Relaxed structures from a DFT study of the gas-phase oxidative addition Ru(tmm)(CO)2 + PH3 → RuH(PH2)(tmm)(CO)2; tmm: trimethylenemethane

They can include metastable forms and fragments. Learned potentials proposed many of the starting structures.

A free molecule (6 C, 9 H, 2 O, 1 P and 1 Ru atoms, triplet), relaxed in ωB97X-D3(BJ):
19
pbc="F F F"
Ru -0.079 -0.323 0.628
C 1.177 1.074 -1.952
H 1.858 1.882 -1.676
H 1.476 0.373 -2.735
C -0.08 0.915 -1.27
C -0.916 -0.192 -1.572
H -0.59 -0.914 -2.326
H -1.993 -0.125 -1.407
C -0.407 1.721 -0.116
H 0.301 2.511 0.152
H -1.454 1.998 0.039
C 1.847 -0.24 0.621
O 2.981 -0.195 0.735
C -1.913 -0.368 1.226
O -2.963 -0.391 1.667
H 0.132 0.319 2.07
P 0.126 -2.447 1.403
H 1.302 -2.744 2.129
H -0.804 -2.857 2.385

The reactants' complex (6 C, 9 H, 2 O, 1 P and 1 Ru atoms, singlet), relaxed in ωB97X-D3(BJ):
19
pbc="F F F"
Ru -0.121 -0.43 0.285
C 1.43 0.494 -0.98
H 2.278 -0.151 -1.227
H 1.69 1.53 -0.739
C 0.172 0.246 -1.632
C -0.149 -1.147 -1.787
H -1.139 -1.413 -2.169
H 0.655 -1.84 -2.047
C -0.914 1.053 -1.142
H -1.922 0.849 -1.516
H -0.711 2.102 -0.906
C 0.973 -1.798 1.034
O 1.658 -2.614 1.455
C -1.8 -1.14 0.843
O -2.825 -1.552 1.144
P 0.121 1.085 1.975
H -0.962 1.418 2.817
H 0.477 2.399 1.602
H 1.089 0.91 2.988
